First-principles data

α-cristobalite SiO2(101) with 4.9 Cl per nm², reaction RuCp2 → Ru(C5H5)* + C5H5* (opening one of the surface's Si-O bonds; RuCp2 = bis(cyclopentadienyl)ruthenium), 1.63 nm² cell, gas at 10 Pa | transition-state theory on optB88-vdW//r²SCAN+rVV10 (remark: r2SCAN+rVV10 missed its lab check on sticking probabilities; other bonds change too; the product can fall back, so it assumes a further step that takes 1 s; with estimated vibrations) | log10 of the net rate per site in s⁻¹, ignoring competing reactions (150 °C) -72.7 | log10 of the net rate per site in s⁻¹, ignoring competing reactions (250 °C) -61.1 | log10 of the net rate per site in s⁻¹, ignoring competing reactions (350 °C) -53.3 | log10 of the net rate per site in s⁻¹, ignoring competing reactions (450 °C) -47.6
bare (100) face of TiN, reaction [C8H17S]* + MoO2Cl2 → Cl* + [C8H17S]MoO2Cl* at a full inhibitor layer of 1-octanethiol (bound by OctSH → C8H17S* + ½ H2; 5.6 per nm²), less one molecule per cell,, surface cell area 1.78 nm², p = 10 Pa | transition-state theory on rev-vdW-DF2//r²SCAN+rVV10 (remark: not checked against measurements; from a constrained structure, not a true saddle; in the adsorbed product the ligand only bridges to the surface; other bonds change too; the reference layer relaxed to a lower form; the top may be a constrained point on the way into the layer; the top of the way in, as none of the reaction's own was located; with estimated vibrations) | log10 of the reverse rate constant in s⁻¹ (400 °C) -3.1
a-HfO2 slab with 6.7 surface OH per nm², reaction [C6H5FN]* + HfCl4 → Cl* + [C6H5FN]HfCl3 at a full inhibitor layer of FC6H4NH2 (bound by FC6H4NH2 + OH* → C6H5NF* + H2O; 3.3 per nm²), surface cell area 1.19 nm², p = 10 Pa | transition-state theory on optB88-vdW//r²SCAN+rVV10 (remark: not checked against measurements; from a constrained structure, not a true saddle; in the adsorbed product the ligand only bridges to the surface; one patch of a glass that a learned potential made; the constraint may raise the top; with estimated vibrations) | log10 of the net rate per site in s⁻¹, ignoring competing reactions (150 °C) 0.9 | log10 of the net rate per site in s⁻¹, ignoring competing reactions (250 °C) 0.5 | log10 of the net rate per site in s⁻¹, ignoring competing reactions (350 °C) 0.2
W(110)-(2×1)-O (0.5 ML, threefold hollow sites), reaction Mo(CO)6 → Mo(CO)5* + CO*, surface cell area 1.13 nm² | rev-vdW-DF2//r²SCAN+rVV10 (remark: not checked against measurements) | reaction energy (from the separated reactants to the adsorbed products, with the surface annealed) -1.00 eV
clean Cu(111), reaction AlHMe2 → AlMe2* + H* (AlHMe2 = hydridodimethylaluminium) at a full inhibitor layer of butanethiol (bound by BuSH → C4H9S* + ½ H2; 6.1 per nm²), surface cell area 1.48 nm², p = 10 Pa | transition-state theory on r²SCAN+rVV10 (remark: not checked against measurements; from a constrained structure, not a true saddle; the top may be a constrained point on the way into the layer; with estimated vibrations) | log10 of the prefactor of the reaction from the adsorbed state in s⁻¹ (250 °C) 12.1 | log10 of the rate constant of the reaction from the adsorbed state in s⁻¹ (250 °C) -8.7
bare Ru(0001), reaction C3H4F3S* → C3H3F3 + SH* at a full inhibitor layer of CF3C2H4SH (bound by CF3C2H4SH → C3H4SF3* + ½ H2; 5.7 per nm²), 1.57 nm² cell | transition-state theory on optB88-vdW//r²SCAN+rVV10 (remark: r2SCAN+rVV10 missed its lab check on layers' densities and losses; the loss may only thin the layer; with estimated vibrations) | log10 of the net rate per site in s⁻¹, ignoring competing reactions (150 °C) -8.9 | log10 of the net rate per site in s⁻¹, ignoring competing reactions (250 °C) -4.7 | log10 of the net rate per site in s⁻¹, ignoring competing reactions (350 °C) -1.8 | log10 of the net rate per site in s⁻¹, ignoring competing reactions (450 °C) 0.3